First-principles data

crystal; case; functional; remark; ν̃_harm of the band's lowest-wavenumber component [cm^-1]; ω_harm (highest mode of the band) [cm^-1]; harmonic infrared absorption frequency for surface-normal polarisation [cm^-1]; harmonic wavenumber for an electric field parallel to the surface [cm^-1]
(101)-oriented alpha-cristobalite SiO₂ with 4.9 Q3 Si-OH surface sites per nm²; "band of the rock of CH3 bonded to N (mixed with the antisymmetric N-C stretch of CH3 bonded to N; the 3rd highest in wavenumber of 3 such; 6 modes per cell) at the reacting site after the step Mg-O-H* + Hf(NMe2)4 → Mg-O-Hf(NMe2)3* + HNMe2 (earlier: MgCp2 binds at O-H and loses Cp as CpH, then H2O replaces the grafted group's Cp with OH, releasing CpH), 1.6 nm² supercell"; r²SCAN+rVV10; "such values missed their lab check in r2SCAN+rVV10; the product may have lower forms"; 1069; 1114; 1080; 1074